Computed values

According to LC-ωPBE-D3(BJ)/SMD//B3LYP-D4, the reaction of F⁻ with SiF₃-CH₂Cl in water that breaks the Si-C bond (cluster model of an as-made or post-plasma low-k film) (3 additional explicit water molecules, 1 M etchant, associative mechanism) (remark: this method missed its lab check) has a G_rel of the 1st intermediate (adduct, T = 25 °C, referenced to separated reactants) of -20.6 kJ mol⁻¹, a G(TS2) − ΣG(isolated reactants) for the Si–O bond-forming step at 25 °C of -1.2 kJ mol⁻¹, a Gibbs free energy change from the separated reactants to the second intermediate, an adduct, at 25 °C of -5.6 kJ mol⁻¹, a Gibbs energy of the third transition state relative to the separated reactants (Si-C breaking and H transfer, 25 °C) of 96.5 kJ mol⁻¹ and a ΔG(separated reactants → product complex) at 25 °C of -120.9 kJ mol⁻¹.